{"compound": "orthorhombic Bi2O2(TeO3)", "space_group": "Aem2", "method": "r2SCAN meta-GGA", "electronic permittivity by r2SCAN": 5.15}
{"compound": "BeP2", "space_group": "P21/c", "method": "r2SCAN meta-GGA", "electronic permittivity by r2SCAN": 8.52}
{"compound": "rhombohedral Al4C3", "space_group": "R-3m", "method": "r2SCAN meta-GGA", "electronic permittivity by r2SCAN": 7.23}
{"compound": "trigonal Li5MgZnAs3", "space_group": "P3m1", "method": "r2SCAN meta-GGA", "electronic permittivity by r2SCAN": 8.23}
{"compound": "NaYO2", "space_group": "R-3m", "method": "r2SCAN meta-GGA", "electronic permittivity by r2SCAN": 3.35}
{"compound": "monoclinic NaGe2Br5", "space_group": "C2", "method": "r2SCAN meta-GGA", "electronic permittivity by r2SCAN": 5.00}
{"compound": "defect chalcopyrite HgGa2S4", "space_group": "I-4", "method": "r2SCAN meta-GGA", "electronic permittivity by r2SCAN": 6.13}
{"compound": "monoclinic Si17C18", "space_group": "Cm", "method": "r2SCAN meta-GGA", "electronic permittivity by r2SCAN": 6.65}